## tetragonal CrRu2Ir intermetallic (space group P4/mmm)
DFT (r2SCAN) results
net moment: 0.19 μB/atom

## monoclinic C12H13Br2OP (space group Cc)
r2SCAN+rVV10 results
computed band gap: 3.68 eV

## trigonal Br3FK9O2 (space group P-3m1)
r2SCAN+rVV10 results
plasma frequency: 1.97 eV
rms Fermi velocity: 6.08 ×10⁵ m/s
resistivity times mean free path: 77.2 ×10⁻¹⁶ Ω m²
lowest plasma frequency: 1.73 eV
highest plasma frequency: 2.08 eV
resistivity times mean free path along best axis: 69.7 ×10⁻¹⁶ Ω m²

## orthorhombic SrAgGa intermetallic (space group Pnma)
DFT (r2SCAN) results
permittivity at 633 nm (ε1): -1.3
permittivity at 633 nm (ε2): 18